First-principles data

Formula, Symmetry, Method, Result
Ta2VO6, "C2/m, no. 12", r2SCAN+U, bulk elastic modulus 122 GPa
SrCu2GeSe4, I222, r2SCAN, electric field gradient V_zz at Se 29.4 ×10²¹ V/m²; Se-site field-gradient asymmetry parameter 0.47